| crystal | space group | case | theory | remark | formation energy with Fermi level in mid gap [eV] |
|---|---|---|---|---|---|
| bismuth indate | Pna21 | substitutional Cl impurity at the O site (Cl_O), 4a (0.17, 0.16, 0.23), allowed μi giving the lowest defect ΔHf | r2SCAN with HSE06 band edges | - | 2.17 |
| Ge1 P4 Si1 Zn2 | I-4 | substitutional As impurity at the Si site (As_Si), under the most favorable growth conditions for the defect | r2SCAN with HSE06 band edges | - | 1.10 |
| sulvanite Cu3NbTe4 | P-43m | substitutional F impurity at the Te site (F_Te), under the most favorable growth conditions for the defect | r2SCAN+rVV10 with HSE06 band edges | further charges may be stable | 2.25 |
| 2H-tungsten(IV) selenide | P63/mmc | substitutional Mo impurity at the W site (Mo_W), under the most favorable growth conditions for the defect | r2SCAN+rVV10 with HSE06 band edges | further charges may be stable | -0.01 |
| Mg3Si6P8 | P4332 | Se on P's site, site 24e at 0.11 0.14 0.38, in the growth that favours it most | r2SCAN with HSE06 band edges | - | 0.94 |
| CaMg2As2 | P-3m1 | interstitial Ca, in the growth that favours it most | r2SCAN with HSE06 band edges | further charges may be stable | 1.44 |
| Ag1 Bi1 Ca2 S4 | Fmm2 | substitutional Sn impurity at the Bi site (Sn_Bi), under the most favorable growth conditions for the defect | r2SCAN with HSE06 band edges | - | 0.42 |
| Ca4LaO(BO3)3 | Cm | Li on Ca's site, site 4b at 0.13 0.32 0.34, in the growth that favours it most | r2SCAN with HSE06 band edges | further charges may be stable | -0.16 |
| YF3 | P-3c1 | Ca on Y's site, in the growth that favours it most | r2SCAN with HSE06 band edges | further charges may be stable | -1.94 |
| Ag2In2SeS3 | C2 | Se on S's site, site 4c at 0.25 0.23 0.26, in the growth that favours it most | r2SCAN+rVV10 with HSE06 band edges | - | 0.00 |
| CdSb-type zinc monoantimonide | - | substitutional Ge impurity at the Sb site (Ge_Sb), under the most favorable growth conditions for the defect | r2SCAN with HSE06 band edges | - | 0.18 |
| Cd1 K1 Sb1 | P4/nmm | vacant Sb site (Va_Sb), under the most favorable growth conditions for the defect | r2SCAN+rVV10 with HSE06 band edges | further charges may be stable | 1.16 |
| Br7 Cs2 Ge2 Rb1 | C2/m | Rb-on-Cs antisite (Rb_Cs), μi fixed by the host's decomposition phases | r2SCAN+rVV10 with HSE06 band edges | - | 0.12 |
| orthorhombic iron ditelluride | - | substitutional F impurity at the Te site (F_Te), under the most favorable growth conditions for the defect | r2SCAN with HSE06 band edges | further charges may be stable | 2.57 |
| Br4 Li2 Mg1 | Cmmm | Li-on-Mg antisite (Li_Mg), under the most favorable growth conditions for the defect | r2SCAN with HSE06 band edges | further charges may be stable | 0.02 |
| Bi7 O18 Ta3 | P1 | vacant O site (Va_O), 1a (0.32, 0.47, 0.93), allowed μi giving the lowest defect ΔHf | r2SCAN with HSE06 band edges | further charges may be stable | 0.21 |
| Ag2Al2Te3Se | C2 | interstitial H, in the growth that favours it most | r2SCAN+rVV10 with HSE06 band edges | - | 1.56 |
| magnesium germanium nitride | I-42d | vacant Mg site (Va_Mg), μi fixed by the host's decomposition phases | r2SCAN with HSE06 band edges | further charges may be stable | 5.37 |
| Ag1 In1 Mg2 S4 | I-42m | Mg-on-Ag antisite (Mg_Ag), under the most favorable growth conditions for the defect | r2SCAN with HSE06 band edges | further charges may be stable | 0.09 |
| N6 Sc1 Y5 | C2/m | interstitial N (N_i), under the most favorable growth conditions for the defect | r2SCAN with HSE06 band edges | further charges may be stable | 2.90 |
| Ga2 Ge1 Se1 | I-42d | vacant Se site (Va_Se), under the most favorable growth conditions for the defect | r2SCAN with HSE06 band edges | further charges may be stable | 2.00 |
| Ag1 Ba1 Sc1 Se3 | P21/m | vacant Sc site (Va_Sc), under the most favorable growth conditions for the defect | r2SCAN+rVV10 with HSE06 band edges | - | 1.03 |
| sillenite bismuth silicon oxide | - | vacant O site (Va_O), growth environment most conducive to this defect, lattice site 8c (0.41, 0.41, 0.41) | r2SCAN with HSE06 band edges | - | 0.33 |
| fergusonite YNbO4 | C2/c | interstitial Y, in the growth that favours it most | r2SCAN with HSE06 band edges | further charges may be stable | 2.13 |
| sulvanite-type copper tantalum telluride | - | interstitial H (H_i), under the most favorable growth conditions for the defect | r2SCAN+rVV10 with HSE06 band edges | - | 1.78 |
| Cu2Al2TeSe3 | C2 | F on Se's site, site 4c at 0.25 0.26 0.75, in the growth that favours it most | r2SCAN with HSE06 band edges | - | 2.16 |
| YScO2Se | P21/m | F on Se's site, in the growth that favours it most | r2SCAN with HSE06 band edges | - | 0.79 |
| Fr3 Lu1 O8 P2 | P-3m1 | substitutional Cl impurity at the O site (Cl_O), 2d (1/3, 2/3, z) with z = 0.87, growth limit where the defect's ΔHf is lowest | r2SCAN with HSE06 band edges | - | 1.86 |
| rutile tin(IV) oxide | - | substitutional Cr impurity at the Sn site (Cr_Sn), under the most favorable growth conditions for the defect | r2SCAN with HSE06 band edges | - | 0.76 |
| In2MoO4(TeO3)2 | P21/c | F on O's site, site 4e at 0.08 0.05 0.33, in the growth that favours it most | r2SCAN+rVV10 with HSE06 band edges | - | 0.32 |
| tilasite (CaMg(AsO4)F) | - | substitutional Li impurity at the Mg site (Li_Mg), under the most favorable growth conditions for the defect | r2SCAN with HSE06 band edges | further charges may be stable | 0.45 |
| Bi1 C1 Ca1 F1 O4 | Pcca | vacant O site (Va_O), 4d site at (0.25, 0, 0.0), at the chemical potential limit giving the lowest defect formation energy | r2SCAN with HSE06 band edges | further charges may be stable; The perfect crystal gains by a distortion that a defect or a carrier set off in another calculation, so it is probably unstable at 0 K, and these numbers are for the undistorted form | -0.14 |